DFT results

Within r2SCAN, Sc3ZrTiN5 (space group R3m) is found to have a reflectivity difference ΔR between polarisations at λ = 555 nm of 3 points.
Ba3FeMo2O9 (space group P4/mmm) (wavelength: 555, thickness: 200) was studied in r2SCAN, where its reflectivity difference ΔR between polarisations at λ = 555 nm equals 2 points.
Within r2SCAN, Sc5HfTi2N8 (space group P2/m) is found to have a reflectivity difference ΔR between polarisations at λ = 555 nm of 4 points.
Cs2K5GaAs2 (space group C2/m) (wavelength: 555, thickness: 200) was studied in r2SCAN, where its reflectivity difference ΔR between polarisations at λ = 555 nm equals 9 points.